Computed values

Calculations on Ge3Si3N8 (space group Pm) (-1.5% uniaxial strain along [010]) with DFT-PBEsol yield a theoretical smallest valence-to-conduction band gap at the same k-point of 3.340 eV.

Calculations on B2 NiMn (space group Pm-3m) (at 10 GPa) with MS2 yield a density of states N(E) averaged over approximately EF ± 0.2 eV of 0.705 states/eV per atom, a Fermi-surface average of vF of 3.495 10⁵ m/s, a spin polarisation near the Fermi level of -50.74 % and a largest atomic spin magnetic moment of 3.478 μ_B.